Simulation summary

Compound & Symmetry & Method & Result \\
\hline
hexagonal Sb2Te & P-3m1 & r²SCAN+rVV10 & density 6.43 g/cm³; energy above competing phases 5 meV/atom; cohesive energy 2.74 eV/atom; states at Fermi level 0.05 per eV per atom \\
In₄RhCeSb & #123 & r²SCAN+rVV10 & density 8.27 g/cm³; energy above competing phases 25 meV/atom; cohesive energy 3.96 eV/atom; states at Fermi level 0.52 per eV per atom \\
Ca24Mg7SnO32 & Fmmm & r2SCAN & density 3.53 g/cm³; energy above competing phases 105 meV/atom; cohesive energy 5.45 eV/atom \\
InCo₅Ca₂₄O₃₆ & #147 & r²SCAN+U & density 3.98 g/cm³; energy above competing phases 48 meV/atom \\